First-principles data

Crystal	Space group	Case	Functional	Remark	Result	measured
C2 N3 Nb3 Ta2	P3m1, trigonal	P replacing C (PC) (next to 6 Ta), 1 out of 8	HSE12s	-	density of states within about 0.4 eV of the Fermi level 0.370 states/eV per atom	-
SrCaAg2O4	P-1	-	N12-SX	-	calculated band gap 1.15 eV	-
Co3 Ga1 Mg2	P6₃/mmc, hexagonal	-	PET-OMat-S (machine-learned potential)	-	volume 14.0 Å³/atom	-
ZrTa3Si4C8	P1	-	r2SCAN meta-GGA	-	density of states within about 0.4 eV of the Fermi level 0.285 states/eV per atom; energy of mixing from TaSiC2 and ZrSiC2 in the Cm structure -1.751 meV/atom	-
Rb2ReI6	Fm-3m	-	SevenNet-l3i5+D3(BJ) (machine-learned potential)	not the ground state	longitudinal speed of sound in a polycrystal 1.981 km/s; transverse speed of sound in a polycrystal 0.997 km/s; elastic Debye temperature 98.43 K	-
Cd1 Hg2 Se5 Zn2(100) surface	I4̄m2, tetragonal	thickness t = 4.2 Å	r2SCAN meta-GGA	-	ionization potential 5.61 eV	-
Nb3In	Pm-3n	Hg substituting for In, 1 in 8	MS2	-	density of states within about 0.4 eV of the Fermi level 1.272 states/eV per atom	-
manganese carbonate(001) surface	P2/c, monoclinic	thickness t = 11.6 Å	DFT (PBEsol)	not the ground state	magnetic moment 1.00 μB/atom	-
In6GaN7	Imm2	-	B3LYP	-	calculated widest gap near the Fermi level 1.092 eV; calculated gap between filled and empty levels 1.092 eV	-
ZrS2Br2	P-1	-	DFT-LDA	doubtful	electron effective mass 2.34 m_e	-
SrNi2TeO6	R3	-	PBEsol+U	-	largest spin moment on one atom 1.761 μB	-
In2 Mn1 O6 Sn1	R3̄, rhombohedral	-	HISS	not the ground state	largest spin moment on one atom 4.489 μB	-
BaNi2Cu3	Cmcm	neutral Ba vacancy, 24-atom cell, from the pure elements	DFT (PBEsol)	-	formation energy 2.81 eV	-
Al6 As1 P5	C2, monoclinic	-	HSE06 hybrid DFT	-	calculated band gap 2.15 eV	-
Mo7 N8 Ta1	Cm, monoclinic	neutral Mo-site vacancy (VMo) (site 4 of 5), 32-atom supercell, referenced to the pure elements	DFT (PBEsol)	-	formation energy 1.51 eV	-
tetragonal silver indium sulfide	-	Zn replacing In (ZnIn), 1 out of 8	DFT (PBEsol)	-	calculated widest gap near the Fermi level 0.351 eV; calculated gap between filled and empty levels 0.000 eV	undoped AgInS2 (chalcopyrite, I-42d): band gap = 1.9 eV